| formula | space group | method | result |
|---|---|---|---|
| PdPtTe3 | R-3m | r²SCAN | root-mean-square Fermi velocity 7.12 10⁵ m/s; mean plasma frequency within the layers in r2SCAN 4.62 eV |
| KCd2As2 | I4/mmm | r²SCAN | root-mean-square Fermi velocity 4.18 10⁵ m/s; ratio of the middle to the lowest plasma frequency 1.0 |
| Sc3P | Pnma | r²SCAN | root-mean-square Fermi velocity 1.47 10⁵ m/s |
| NbCoP2 | Pnma | r²SCAN | root-mean-square Fermi velocity 3.30 10⁵ m/s |
| MgHf4Se8 | R-3m | r²SCAN | root-mean-square Fermi velocity 5.09 10⁵ m/s; ratio of the middle to the lowest plasma frequency 2.2 |
| Pt2MnAl | Fm-3m | r²SCAN | root-mean-square Fermi velocity 7.08 10⁵ m/s |
| tetragonal BaNi2As2 | I4/mmm | r²SCAN | root-mean-square Fermi velocity 4.78 10⁵ m/s; ratio of the middle to the lowest plasma frequency 2.0 |
| Hf3Sb | I-4 | r²SCAN | root-mean-square Fermi velocity 1.79 10⁵ m/s |
| Sc3Ni15Rh5P6 | R3m | r²SCAN | root-mean-square Fermi velocity 1.48 10⁵ m/s |
| Chevrel-phase YMo6S8 | R-3 | r²SCAN | root-mean-square Fermi velocity 2.06 10⁵ m/s; ratio of the highest to the lowest plasma frequency 2.03 |
| MoAl5 | R-3c | r²SCAN | root-mean-square Fermi velocity 6.07 10⁵ m/s |
| Chevrel-phase PbMo6S8 | - | r²SCAN | root-mean-square Fermi velocity 1.47 10⁵ m/s; ratio of the highest to the lowest plasma frequency 1.26 |
| ScMoC2 | Cmcm | r²SCAN | root-mean-square Fermi velocity 3.54 10⁵ m/s |
| Ag6BiO8 | Fm-3m | r²SCAN | root-mean-square Fermi velocity 2.23 10⁵ m/s |
| Zr5CuSb3 | P63/mcm | r²SCAN | root-mean-square Fermi velocity 3.77 10⁵ m/s |
| TiNb2Re | Fm-3m | r²SCAN | root-mean-square Fermi velocity 5.61 10⁵ m/s |